Q: What does DFT (r2SCAN) give for rhombohedral Fe4CoAl2 (R-3m)?
A: The crystallographic density Dx is 6.66 g/cm³, the E_hull (compound itself excluded from the hull) is 54 meV/atom, the crystal binding energy relative to isolated atoms is 4.58 eV per atom and the electronic DOS g(EF) is 0.53 per eV per atom.

Q: What does DFT (r2SCAN) give for monoclinic AgBi3O6 (P2/m)?
A: The crystallographic density Dx is 9.01 g/cm³, the E_hull (compound itself excluded from the hull) is 49 meV/atom and the crystal binding energy relative to isolated atoms is 3.64 eV per atom.

Q: What does r2SCAN+rVV10 give for orthorhombic SrZnSnSe4 (Fdd2)?
A: The crystallographic density Dx is 5.01 g/cm³, the E_hull (compound itself excluded from the hull) is 3 meV/atom and the crystal binding energy relative to isolated atoms is 3.64 eV per atom.
As measured, SrZnSnSe4 (orthorhombic) has a density of 5.009 g/cm³ (X-ray density).

Task: estimate the DFT (r2SCAN) result for monoclinic FeCr2Se4 (C2/m).
Answer: crystallographic density Dx 5.81 g/cm³, E_hull (compound itself excluded from the hull) 23 meV/atom and crystal binding energy relative to isolated atoms 3.80 eV per atom
In the lab, FeCr2Se4 (C2/m) shows a density of 5.71 g/cm³ (monoclinic, NiAs-related, X-ray).

Task: estimate the DFT (r2SCAN) result for monoclinic Cu2HgGeSe3S (Cm).
Answer: crystallographic density Dx 6.22 g/cm³, E_hull (compound itself excluded from the hull) 11 meV/atom and crystal binding energy relative to isolated atoms 3.15 eV per atom

Q: What does r2SCAN+rVV10 give for monoclinic Sn3WO6 (C2/c)?
A: The crystallographic density Dx is 6.50 g/cm³, the E_hull (compound itself excluded from the hull) is 35 meV/atom and the crystal binding energy relative to isolated atoms is 5.39 eV per atom.

Task: estimate the r2SCAN+rVV10 result for GaAl2Te3 (C2/m).
Answer: crystallographic density Dx 4.50 g/cm³, E_hull (compound itself excluded from the hull) 0 meV/atom and crystal binding energy relative to isolated atoms 3.45 eV per atom

Task: estimate the DFT (r2SCAN) result for hexagonal ZnHf4N3 (P63/mmc).
Answer: crystallographic density Dx 12.62 g/cm³, E_hull (compound itself excluded from the hull) 60 meV/atom, crystal binding energy relative to isolated atoms 6.68 eV per atom and electronic DOS g(EF) 0.32 per eV per atom

Task: estimate the DFT (r2SCAN) result for tetragonal TaMo4 (I4/mmm).
Answer: crystallographic density Dx 11.67 g/cm³, E_hull (compound itself excluded from the hull) -2 meV/atom, crystal binding energy relative to isolated atoms 6.21 eV per atom and electronic DOS g(EF) 0.37 per eV per atom

Q: What does DFT (r2SCAN) give for CoGa2O4 (Fd-3m)?
A: The crystallographic density Dx is 6.01 g/cm³, the E_hull (compound itself excluded from the hull) is -9 meV/atom and the crystal binding energy relative to isolated atoms is 4.95 eV per atom.

Task: estimate the r2SCAN+U result for MnCrTi(PO4)3 (R3c).
Answer: crystallographic density Dx 3.32 g/cm³ and E_hull (compound itself excluded from the hull) -5 meV/atom

Task: estimate the DFT (r2SCAN) result for Ag2CdSiS4 (Pmn21).
Answer: crystallographic density Dx 4.52 g/cm³, E_hull (compound itself excluded from the hull) -13 meV/atom and crystal binding energy relative to isolated atoms 3.49 eV per atom